crystal	case	theory	remark	molecular adsorption energy, E(surface + molecule) − E(surface) − E(molecule) [eV]
non-crystalline SiO2 with 4.1 surface OH groups per square nanometer	MoCl5 adsorbed on a full inhibitor layer of CF3COOH (bound by CF3COOH + OH* → C2O2F3* + H2O; 3.4 per nm²), less one molecule per cell,, cell footprint 1.45 nm²	r2SCAN+rVV10	not checked against measurements; one patch of a glass that a learned potential made; the slab has a lower form	-0.73